With PBEsol on HSE06 geometries, we obtain for a Li–Ge defect pair (Li_Al–Ge_Al) in w-aluminium nitride (charge +1, spin 1, about C1 symmetry, nucleus: Al with 4 N at 1.87 to 1.89 Å, 1.89 Å from the atom with the most spin, mean of 2 alike) (remark: the ground state is unsure) a quadrupole coupling eQVzz/h of ²⁷Al of 3.57 MHz and a net spin on the atom (in its Voronoi cell) of 0.002 electrons.

With r²SCAN on HSE06 geometries, we obtain for an Y–Ga defect pair (Y_Al–Ga_Al) in α-aluminum(III) oxide (charge +1, spin 1/2, about C1 symmetry, nucleus: Al with 6 O at 1.80 to 2.02 Å, 2.0 Å from the atom with the most spin) a quadrupole coupling eQVzz/h of ²⁷Al of 4.51 MHz and a net spin on the atom (in its Voronoi cell) of -0.006 electrons.